Calculated properties

Mg1 Pt1 [P4/mmm, tetragonal] was studied in r2SCAN, where its bulk elastic modulus equals 138 GPa.
Within r2SCAN+U+rVV10, Cl6 Fe1 Mn1 [C2/m, monoclinic] is found to have a m_e* (5° from [101]) of 0.93 m0, an electron effective mass along the b axis of 5.5 m0 and a m_e* (5° from [10−1]) of 19 m0.